According to DFT-r2SCAN, FePt2(103) surface (space group I4/mmm, tetragonal) has an E_vac − E_F of 5.15 eV. According to DFT-r2SCAN, Zr2Co(101) surface (space group I4/mcm, tetragonal) has an E_vac − E_F of 3.68 eV. At the AMSET (on HSE06's bands) level, chalcopyrite MgSiAs2 (space group I-42d) shows an electron drift mobility in the photodiode of 404.0 cm2/V·s and a μ_p in the photodiode of 339.3 cm2/V·s. At the DFT-r2SCAN level, Mg3BN3 (magnesium boron nitride) (space group P63/mmc, hexagonal) shows a high-frequency dielectric constant of 3.84, a lowest zone-center optical phonon frequency of 53 cm⁻¹, a frequency of the highest optical mode at the Γ point (LO–TO splitting included) of 1848 cm⁻¹, a frequency of the softest polar mode of 187 cm⁻¹ and a birefringence in the static limit of 1.17.